First-principles data

Calculations on an O atom (bonded to 1 In and 2 Ga; 2.88 Å from the defect) at interstitial H (charge -1; as a hydroxyl; nearest metals Ga at 2.3 Å, In at 2.6 Å, In at 2.7 Å, Ga at 2.7 Å and Ga at 2.7 Å) in amorphous In-Ga oxide (In:Ga = 1:1) with DFT (r2SCAN) (remark: not checked against measurements; a learned potential made the glass; metals trap two of the electrons, and in HSE06 such forms are almost never as stable as charge +1; includes a lasting rearrangement of the glass; without the cell's charged background, about 0.2 eV higher per unit of positive charge; with the core hole its sign may differ) yield an initial-state ΔBE(O 1s) vs. the O mean in the defect-free film of 0.28 eV and an O 1s binding energy shift in the initial-state approximation, relative to the same atom without the defect of 0.16 eV. Calculations on an O atom (bonded to 1 Ga and 3 Zn; 2.91 Å from the defect) at interstitial H (charge -1; as a hydroxyl; nearest metals Zn at 2.2 Å, Zn at 2.4 Å, Zn at 2.5 Å, Zn at 2.6 Å and Zn at 2.7 Å) in gallium zinc oxide (amorphous, 1 Ga per 2 Zn) with DFT (r2SCAN) (remark: not checked against measurements; a learned potential made the glass; metals trap two of the electrons, and in HSE06 such forms are almost never as stable as charge +1; includes a lasting rearrangement of the glass; without the cell's charged background, about 0.2 eV higher per unit of positive charge; with the core hole its sign may differ) yield an initial-state ΔBE(O 1s) vs. the O mean in the defect-free film of 0.29 eV and an O 1s binding energy shift in the initial-state approximation, relative to the same atom without the defect of -0.04 eV. Calculations on an O atom (bonded to 1 In and 2 Ga; 3.41 Å from the defect) at interstitial H (charge -1; as H on metal; nearest metals Ga at 1.6 Å, Zn at 2.1 Å, In at 2.8 Å, Zn at 3.0 Å and Zn at 3.2 Å) in amorphous In-Ga-Zn oxide (In:Ga:Zn = 1:2:1) with DFT (r2SCAN) (remark: not checked against measurements; a learned potential made the glass; usually not the lowest form at this charge; without the cell's charged background, about 0.2 eV higher per unit of positive charge; with the core hole its sign may differ) yield an initial-state ΔBE(O 1s) vs. the O mean in the defect-free film of -0.57 eV and an O 1s binding energy shift in the initial-state approximation, relative to the same atom without the defect of -0.05 eV. With DFT (r2SCAN), we obtain for an O atom (bonded to 2 In and 2 Zn; 2.74 Å from the defect) at interstitial H (charge -1; as H on metal; nearest metals In at 1.8 Å, In at 2.1 Å, Zn at 2.2 Å, Zn at 2.4 Å and Zn at 3.2 Å) in amorphous In-Ga-Zn oxide (In:Ga:Zn = 1:1:4) (remark: not checked against measurements; a learned potential made the glass; usually not the lowest form at this charge; without the cell's charged background, about 0.2 eV higher per unit of positive charge; with the core hole its sign may differ) an initial-state ΔBE(O 1s) vs. the O mean in the defect-free film of 0.31 eV and an O 1s binding energy shift in the initial-state approximation, relative to the same atom without the defect of -0.49 eV. Calculations on an O atom (bonded to 1 In and 2 Ga; 2.78 Å from the defect) at an O vacancy holding one H (charge +1; as H on metal; the missing O was bonded to 1 In and 3 Ga; nearest metals Ga at 1.9 Å, Ga at 1.9 Å, Ga at 2.4 Å, In at 2.7 Å and Ga at 3.2 Å) in amorphous In-Ga oxide (In:Ga = 1:2) with DFT (r2SCAN) (remark: not checked against measurements; a learned potential made the glass; without the cell's charged background, about 0.2 eV higher per unit of positive charge; with the core hole its sign may differ) yield an initial-state ΔBE(O 1s) vs. the O mean in the defect-free film of 0.01 eV and an O 1s binding energy shift in the initial-state approximation, relative to the same atom without the defect of -0.06 eV. Calculations on an O atom (bonded to 4 Zn; 3.05 Å from the defect) at an O vacancy (charge 0; the missing O was bonded to 4 Zn; nearest metals Zn at 1.6 Å, Zn at 1.8 Å, Zn at 1.8 Å, Zn at 2.2 Å and Zn at 2.7 Å) in indium zinc oxide (amorphous, 1 In per 5 Zn) with DFT (r2SCAN) (remark: not checked against measurements; a learned potential made the glass; it may ionize in a larger cell; with the core hole its sign may differ) yield an initial-state ΔBE(O 1s) vs. the O mean in the defect-free film of 0.07 eV and an O 1s binding energy shift in the initial-state approximation, relative to the same atom without the defect of 0.10 eV. With DFT (r2SCAN), we obtain for an O atom (bonded to 3 In and 1 Zn; 3.32 Å from the defect) at an O vacancy (charge +2; the missing O was bonded to 2 In and 1 Zn; nearest metals In at 2.4 Å, Zn at 2.6 Å, In at 2.8 Å, In at 3.0 Å and In at 3.1 Å) in amorphous In-Zn oxide (In:Zn = 2:1) (remark: not checked against measurements; a learned potential made the glass; without the cell's charged background, about 0.2 eV higher per unit of positive charge; with the core hole its sign may differ) an initial-state ΔBE(O 1s) vs. the O mean in the defect-free film of 0.44 eV and an O 1s binding energy shift in the initial-state approximation, relative to the same atom without the defect of 0.19 eV. With DFT (r2SCAN), we obtain for an O atom (bonded to 1 In and 3 Zn; 2.50 Å from the defect) at interstitial H (charge -1; as H on metal; nearest metals Zn at 1.8 Å, Zn at 1.8 Å, Zn at 2.5 Å, Zn at 2.7 Å and In at 3.0 Å) in In-Ga-Zn oxide (amorphous, 1:1:2 metal atomic ratio) (remark: not checked against measurements; a learned potential made the glass; usually not the lowest form at this charge; without the cell's charged background, about 0.2 eV higher per unit of positive charge; with the core hole its sign may differ) an initial-state ΔBE(O 1s) vs. the O mean in the defect-free film of 0.21 eV and an O 1s binding energy shift in the initial-state approximation, relative to the same atom without the defect of -0.32 eV. With DFT (r2SCAN), we obtain for an O atom (bonded to 1 In and 2 Ga; 2.94 Å from the defect) at an O vacancy holding one H (charge +1; as H on metal; the missing O was bonded to 2 In and 2 Ga; nearest metals Ga at 1.9 Å, In at 2.3 Å, Ga at 2.5 Å, In at 2.8 Å and Ga at 3.6 Å) in amorphous In-Ga-Zn oxide (In:Ga:Zn = 2:3:1) (remark: not checked against measurements; a learned potential made the glass; without the cell's charged background, about 0.2 eV higher per unit of positive charge; with the core hole its sign may differ) an initial-state ΔBE(O 1s) vs. the O mean in the defect-free film of 0.05 eV and an O 1s binding energy shift in the initial-state approximation, relative to the same atom without the defect of -0.04 eV. With DFT (r2SCAN), we obtain for an O atom (bonded to 3 In; 3.11 Å from the defect) at an O vacancy (charge +2; the missing O was bonded to 1 In and 2 Zn; nearest metals Zn at 2.1 Å, Zn at 2.1 Å, In at 2.5 Å, In at 3.4 Å and Zn at 3.5 Å) in amorphous In-Zn oxide (In:Zn = 1:1) (remark: not checked against measurements; a learned potential made the glass; without the cell's charged background, about 0.2 eV higher per unit of positive charge; with the core hole its sign may differ) an initial-state ΔBE(O 1s) vs. the O mean in the defect-free film of -0.17 eV and an O 1s binding energy shift in the initial-state approximation, relative to the same atom without the defect of 0.06 eV. Calculations on an O atom (bonded to 1 In, 1 Ga and 2 Zn; 2.85 Å from the defect) at an O vacancy (charge 0; the missing O was bonded to 3 In and 1 Zn; nearest metals In at 1.9 Å, In at 2.2 Å, Zn at 2.5 Å, In at 2.6 Å and Ga at 3.2 Å) in In-Ga-Zn oxide (amorphous, 4:1:1 metal atomic ratio) with DFT (r2SCAN) (remark: not checked against measurements; a learned potential made the glass; with the core hole its sign may differ) yield an initial-state ΔBE(O 1s) vs. the O mean in the defect-free film of 0.50 eV and an O 1s binding energy shift in the initial-state approximation, relative to the same atom without the defect of 0.58 eV. Calculations on an O atom (bonded to 2 In and 2 Zn; 3.04 Å from the defect) at an O vacancy (charge +2; the missing O was bonded to 4 Zn; nearest metals Zn at 2.5 Å, Zn at 2.6 Å, Zn at 2.6 Å, Zn at 2.9 Å and Zn at 3.0 Å) in In-Ga-Zn oxide (amorphous, 5:1:6 metal atomic ratio) with DFT (r2SCAN) (remark: not checked against measurements; a learned potential made the glass; without the cell's charged background, about 0.2 eV higher per unit of positive charge; with the core hole its sign may differ) yield an initial-state ΔBE(O 1s) vs. the O mean in the defect-free film of 0.12 eV and an O 1s binding energy shift in the initial-state approximation, relative to the same atom without the defect of 0.20 eV. With DFT (r2SCAN), we obtain for an O atom (of a hydroxyl; neighbours Ga at 1.96 Å (which has 6 O), In at 2.14 Å (5 O); H at 0.981 Å; 0.98 Å from the defect) at an O vacancy holding two H (charge +2; as one H on metal and a hydroxyl; the missing O was bonded to 2 In and 1 Ga; nearest metals Ga at 1.7 Å, In at 2.3 Å, In at 2.9 Å, In at 3.3 Å and Zn at 3.4 Å) in In-Ga-Zn oxide (amorphous, 3:1:1 metal atomic ratio) (remark: not checked against measurements; a learned potential made the glass; includes a lasting rearrangement of the glass; without the cell's charged background, about 0.2 eV higher per unit of positive charge; with the core hole its sign may differ) an initial-state ΔBE(O 1s) vs. the O mean in the defect-free film of 0.89 eV and an O 1s binding energy shift in the initial-state approximation, relative to the same atom without the defect of 1.04 eV. With DFT (r2SCAN), we obtain for an O atom (bonded to 2 Ga and 2 Zn; to 2 Ga and 1 Zn without the defect; 2.92 Å from the defect) at interstitial H (charge +1; as a hydroxyl; nearest metals Ga at 2.3 Å, Zn at 2.6 Å, Zn at 2.6 Å, Ga at 3.0 Å and Zn at 3.3 Å) in gallium zinc oxide (amorphous, 2 Ga per 1 Zn) (remark: not checked against measurements; a learned potential made the glass; without the cell's charged background, about 0.2 eV higher per unit of positive charge; with the core hole its sign may differ) an initial-state ΔBE(O 1s) vs. the O mean in the defect-free film of 0.32 eV and an O 1s binding energy shift in the initial-state approximation, relative to the same atom without the defect of 0.09 eV. Calculations on an O atom (bonded to 3 In; 3.06 Å from the defect) at interstitial H (charge -1; as H on metal; nearest metals In at 1.8 Å, In at 2.2 Å, In at 2.8 Å, In at 3.0 Å and In at 3.3 Å) in indium zinc oxide (amorphous, 5 In per 1 Zn) with DFT (r2SCAN) (remark: not checked against measurements; a learned potential made the glass; the structure isn't a minimum in HSE06; usually not the lowest form at this charge; without the cell's charged background, about 0.2 eV higher per unit of positive charge; with the core hole its sign may differ) yield an initial-state ΔBE(O 1s) vs. the O mean in the defect-free film of -0.41 eV and an O 1s binding energy shift in the initial-state approximation, relative to the same atom without the defect of -0.04 eV. Calculations on an O atom (bonded to 1 In and 2 Zn; 2.95 Å from the defect) at an O vacancy holding two H (charge +2; as one H on metal and a hydroxyl; the missing O was bonded to 2 In and 2 Zn; nearest metals Zn at 1.9 Å, In at 2.4 Å, Zn at 2.7 Å, In at 2.7 Å and Zn at 3.1 Å) in indium zinc oxide (amorphous, 1 In per 2 Zn) with DFT (r2SCAN) (remark: not checked against measurements; a learned potential made the glass; without the cell's charged background, about 0.2 eV higher per unit of positive charge; with the core hole its sign may differ) yield an initial-state ΔBE(O 1s) vs. the O mean in the defect-free film of -0.10 eV and an O 1s binding energy shift in the initial-state approximation, relative to the same atom without the defect of -0.08 eV.